We ran GGA-PBEsol on RuNiSi2 in P4/mmm (at 6 GPa) and found that its volume is 11.4 Å³ per atom.

We ran GGA-PBE on Ba2HfZrO6 in Fm-3m, cubic and found that its hole mass (harmonic mean over directions) is 1.145 m_e.

When GeSi5 in Pm, monoclinic is calculated with GGA-PBEsol, the shortest distance from Ge to its first shell of neighbours is 2.386 Å and the longest distance from Ge to its first shell of neighbours is 2.394 Å.

We ran r²SCAN on Na3V6N11 in P4bm (-1% uniaxial strain along [100]) and found that its volume is 13.8 Å³ per atom.

We ran RPBE on Fe3CoPt3Ni5 in Pmm2 (-2.25% biaxial strain in the (001) plane) and found that its net moment is 1.28 μB per atom.

When an atomically thin sheet of GeBi2Se2Te2 (-2% uniaxial strain in its plane, at right angles to a shortest lattice vector) is calculated with optB88-vdW (remark: doubtful), the electron affinity is 4.51 eV.

When PtNi5 in P2/m, monoclinic is calculated with GGA-PBE, the lattice constant a is 4.391 Å, the lattice constant b is 2.606 Å, the lattice constant c is 6.215 Å, the density is 11.41 g/cm³, the mean distance to the nearest neighbour is 2.498 Å and the β of the conventional cell is 90.76 °.

When Rb2K2Se3S3 in Cm, monoclinic is calculated with PET-MAD-S 1.6 (machine-learned potential), the volume is 31.1 Å³ per atom.